Computed values

HgZnNi₂F₈ (Cmmm) by r²SCAN+U shifted to the HSE06 gap → onset of direct absorption at 1 per μm 5.21 eV, calculated onset above band gap 0.97 eV, onset of direct absorption at 10 per μm 5.93 eV, direct absorption at 589 nm 0.00 per μm, efficiency of an ideal solar cell 0.5 μm thick by direct absorption 0.0 %
Pr₂(HPO₃)₃·H₂O (P2₁/c) by r²SCAN shifted to the HSE06 gap (remark: 4f levels left out) → onset of direct absorption at 1 per μm 7.48 eV, calculated onset above band gap 0.05 eV, onset of direct absorption at 10 per μm 7.95 eV, direct absorption at 589 nm 0.00 per μm, efficiency of an ideal solar cell 0.5 μm thick by direct absorption 0.0 %
NaLiCeF₆ (P-31c) by r²SCAN shifted to the HSE06 gap → onset of direct absorption at 1 per μm 5.54 eV, calculated onset above band gap 0.21 eV, onset of direct absorption at 10 per μm 5.74 eV, direct absorption at 589 nm 0.00 per μm, efficiency of an ideal solar cell 0.5 μm thick by direct absorption 0.0 %
Tl₂SnCl₅F (I4mm) by r²SCAN+rVV10 shifted to the HSE06 gap → onset of direct absorption at 1 per μm 4.68 eV, calculated onset above band gap 0.97 eV, onset of direct absorption at 10 per μm 5.33 eV, direct absorption at 589 nm 0.00 per μm, efficiency of an ideal solar cell 0.5 μm thick by direct absorption 0.0 %
Rb₂PbZr₃O₈ (R3m) by r²SCAN shifted to the HSE06 gap → onset of direct absorption at 1 per μm 4.90 eV, calculated onset above band gap 0.04 eV, onset of direct absorption at 10 per μm 5.09 eV, direct absorption at 589 nm 0.00 per μm, efficiency of an ideal solar cell 0.5 μm thick by direct absorption 0.0 %
K₂CaZr(C₂O₄)₄·8H₂O (I-4) by r²SCAN+rVV10 shifted to the HSE06 gap → onset of direct absorption at 1 per μm 5.44 eV, calculated onset above band gap 0.54 eV, onset of direct absorption at 10 per μm 6.16 eV, direct absorption at 589 nm 0.00 per μm, efficiency of an ideal solar cell 0.5 μm thick by direct absorption 0.0 %
RbLiZnCl₄ (P2₁/m) by r²SCAN+rVV10 shifted to the HSE06 gap → onset of direct absorption at 1 per μm 5.97 eV, calculated onset above band gap 0.15 eV, onset of direct absorption at 10 per μm 6.73 eV, direct absorption at 589 nm 0.00 per μm, efficiency of an ideal solar cell 0.5 μm thick by direct absorption 0.0 %
Mg2Ti3O8 (C2/m) by r²SCAN shifted to the HSE06 gap → onset of direct absorption at 1 per μm 4.43 eV, calculated onset above band gap 0.32 eV, onset of direct absorption at 10 per μm 4.71 eV, direct absorption at 589 nm 0.00 per μm, efficiency of an ideal solar cell 0.5 μm thick by direct absorption 0.0 %
Hf₁₅SiO₃₂ (P1) by r²SCAN shifted to the HSE06 gap → onset of direct absorption at 1 per μm 5.94 eV, calculated onset above band gap 0.14 eV, onset of direct absorption at 10 per μm 6.63 eV, direct absorption at 589 nm 0.00 per μm, efficiency of an ideal solar cell 0.5 μm thick by direct absorption 0.0 %
Li₄GeTcO₆ (C2) by r²SCAN shifted to the HSE06 gap → onset of direct absorption at 1 per μm 3.46 eV, calculated onset above band gap 0.11 eV, onset of direct absorption at 10 per μm 3.70 eV, direct absorption at 589 nm 0.00 per μm, efficiency of an ideal solar cell 0.5 μm thick by direct absorption 1.3 %
TlSc₂IO₈ (Cmmm) by r²SCAN shifted to the HSE06 gap → onset of direct absorption at 1 per μm 3.97 eV, calculated onset above band gap 1.00 eV, onset of direct absorption at 10 per μm 4.51 eV, direct absorption at 589 nm 0.00 per μm, efficiency of an ideal solar cell 0.5 μm thick by direct absorption 0.1 %
UBr₃F (C2/m) by r²SCAN+rVV10 shifted to the HSE06 gap → onset of direct absorption at 1 per μm 3.14 eV, calculated onset above band gap 0.10 eV, onset of direct absorption at 10 per μm 4.55 eV, direct absorption at 589 nm 0.00 per μm, efficiency of an ideal solar cell 0.5 μm thick by direct absorption 2.9 %
Li₂Nb₄O₁₁ (C2/m) by r²SCAN+rVV10 shifted to the HSE06 gap → onset of direct absorption at 1 per μm 4.30 eV, calculated onset above band gap 0.17 eV, onset of direct absorption at 10 per μm 4.94 eV, direct absorption at 589 nm 0.00 per μm, efficiency of an ideal solar cell 0.5 μm thick by direct absorption 0.0 %
K₂SrI₂Br₂ (C2/m) by r²SCAN+rVV10 shifted to the HSE06 gap → onset of direct absorption at 1 per μm 4.99 eV, calculated onset above band gap 0.33 eV, onset of direct absorption at 10 per μm 5.76 eV, direct absorption at 589 nm 0.00 per μm, efficiency of an ideal solar cell 0.5 μm thick by direct absorption 0.0 %
SrReF₆ (R-3) by r²SCAN shifted to the HSE06 gap → onset of direct absorption at 1 per μm 4.28 eV, calculated onset above band gap 0.03 eV, onset of direct absorption at 10 per μm 8.44 eV, direct absorption at 589 nm 0.00 per μm, efficiency of an ideal solar cell 0.5 μm thick by direct absorption 0.0 %
BaLa₂NiO₅ (Immm) by r²SCAN+U shifted to the HSE06 gap → onset of direct absorption at 1 per μm 4.46 eV, calculated onset above band gap 0.94 eV, onset of direct absorption at 10 per μm 4.97 eV, direct absorption at 589 nm 0.00 per μm, efficiency of an ideal solar cell 0.5 μm thick by direct absorption 0.0 %